Computed values

hexagonal MoP, +1.5% equibiaxial strain in (10-10) by vdW-DF -> DOS near E_F (about ±0.2 eV) 0.439 states/eV per atom, Fermi-surface average of v_F 5.569 10⁵ m/s, ħω_p (directional average) 5.057 eV, directionally averaged resistivity–mean free path product 11.77 10⁻¹⁶ Ω m², strain energy 8.487 meV/atom, direction-averaged in-plane stress σ_ip (positive for tension) 5.820 GPa
kotulskite (PdTe) (P6_3/mmc, no. 194) by LDA -> DOS near E_F (about ±0.2 eV) 0.465 states/eV per atom, Fermi-surface average of v_F 6.069 10⁵ m/s
InCuAg2 (I-4m2, no. 119), cell parameters taken from Ag2CuAl by PBE -> DOS near E_F (about ±0.2 eV) 0.298 states/eV per atom
rock-salt LaSb (Fm-3m, no. 225), (001) plane strained biaxially by -3%, remaining dimensions unchanged by PBE+D3 -> DOS near E_F (about ±0.2 eV) 0.170 states/eV per atom, Fermi-surface average of v_F 4.962 10⁵ m/s, ħω_p (directional average) 1.821 eV, Drude ħω_p (ab-plane component) 1.848 eV, c-axis Drude plasma frequency 1.766 eV, directionally averaged resistivity–mean free path product 80.06 10⁻¹⁶ Ω m²